Task: estimate the PBE0 result for SnPtS3Se in Pm.
Answer: onset of strong absorption (10 per μm) 2.821 eV, reflectance at 589 nm 28.58 %, refractive index at 589 nm 3.297, extinction coefficient at 589 nm 0.000, refractive index at 193 nm 2.310 and extinction coefficient at 193 nm 1.756

Q: What does rev-vdW-DF2 give for AgTaO3 in C2/m?
A: The onset of strong absorption (10 per μm) is 3.161 eV, the reflectance at 589 nm is 19.57 %, the refractive index at 589 nm is 2.587, the extinction coefficient at 589 nm is 0.013, the refractive index at 193 nm is 1.998 and the extinction coefficient at 193 nm is 1.269.

Q: What does HSE06 hybrid DFT give for Ba4O2TeSe in Amm2 (on the lattice of Sr4O2TeSe)?
A: The onset of strong absorption (10 per μm) is 3.915 eV, the reflectance at 589 nm is 16.24 %, the refractive index at 589 nm is 2.350, the extinction coefficient at 589 nm is 0.000, the refractive index at 193 nm is 2.202 and the extinction coefficient at 193 nm is 1.312.

Task: estimate the HSE06 hybrid DFT result for Ti3FeO6 in Cmc21 (remark: doubtful).
Answer: onset of strong absorption (10 per μm) 1.276 eV, reflectance at 589 nm 42.99 %, refractive index at 589 nm 2.665, extinction coefficient at 589 nm 2.295, refractive index at 193 nm 2.597 and extinction coefficient at 193 nm 1.126

Q: What does MN15 give for KGaC2O6 in R-3?
A: The onset of strong absorption (10 per μm) is 9.216 eV, the reflectance at 589 nm is 4.413 %, the refractive index at 589 nm is 1.532, the extinction coefficient at 589 nm is 0.000, the refractive index at 193 nm is 1.625 and the extinction coefficient at 193 nm is 0.000.

Q: What does rev-vdW-DF2 give for MgAl2SnO6 in P-3m1 (at 6 gigapascals)?
A: The onset of strong absorption (10 per μm) is 4.810 eV, the reflectance at 589 nm is 9.532 %, the refractive index at 589 nm is 1.871, the extinction coefficient at 589 nm is 0.172, the refractive index at 193 nm is 2.101 and the extinction coefficient at 193 nm is 0.323.

Task: estimate the DFT (PBEsol) result for CaLa2PbO6 in R-3.
Answer: onset of strong absorption (10 per μm) 3.192 eV, reflectance at 589 nm 16.49 %, refractive index at 589 nm 2.368, extinction coefficient at 589 nm 0.000, refractive index at 193 nm 2.303 and extinction coefficient at 193 nm 1.704

Task: estimate the DSH result for LiAlSe2 in Cm.
Answer: onset of strong absorption (10 per μm) 4.570 eV, reflectance at 589 nm 14.49 %, refractive index at 589 nm 2.229, extinction coefficient at 589 nm 0.000, refractive index at 193 nm 3.347 and extinction coefficient at 193 nm 1.456